Computed values

Crystal  Space group  Case  Theory  Result  lab value
TiCr5Ga2  P-4m2  uniaxial strain ∥ [100]: +3%  DFT (r2SCAN)  lattice parameter c 4.545 Å; mass density 7.367 g/cm3; smallest first-neighbour distance of titanium 2.251 Å; longest Ti–X distance (X = first-shell neighbor) 2.294 Å; average transverse strain -0.622 %  -
COS  R3m  +1% biaxial strain in the (10-10) plane  HSE06+D3  lattice parameter c 5.943 Å; mass density 1.433 g/cm3; average distance from each atom to its closest neighbor 1.290 Å; smallest first-neighbour distance of sulfur 1.547 Å; longest S–X distance (X = first-shell neighbor) 1.547 Å  unstrained COS (F0_2, R3m): a = 6.21, c = 5.87 Å (below 135 K)